Calculated properties

monoclinic Y8C4Bi in C2/m, neutral missing C atom (VC) (site 2 of 2), 26-atom cell, from the pure elements | OFR2 (remark: doubtful: it includes the strain energy of another functional's geometry) | formation energy 1.60 eV